Compound  System  Theory  Remark  Result
clean TiN(100)  reaction Mo(CO)6 → Mo(CO)5* + CO* at a full inhibitor layer of butanal (bound by butanal → C4H7O* + ½ H2; 5.6 per nm²), less one molecule per cell,, 1.78 nm² supercell  r2SCAN+rVV10  other bonds change too; the inhibitors move aside, over an unknown barrier  Bader charge of the reacting Ti atom at the transition state 1.89 e; Bader charge of the reacting Mo atom at the transition state 1.38 e; Bader charge of the reacting C atom at the transition state 1.19 e
bare C54-phase TiSi2(001)  reaction C2H5O* + H2O → EtOH + OH* at a full inhibitor layer of ethanol (bound by EtOH → C2H5O* + H*; 5.1 per nm²), 1.57 nm² supercell  r2SCAN+rVV10  the reference surface relaxed to a lower form; the saddle may be that of another motion; the slab has a lower form; the surface rearranged as it relaxed  Bader charge of the reacting Ti atom at the transition state 1.49 e; Bader charge of the reacting H atom at the transition state 0.62 e